{"formula": "BaGe6", "sg": "No. 63", "xc": "LDA", "remark": "doubtful: it includes the strain energy of another functional's geometry", "formation energy [eV atom⁻¹]": -0.24}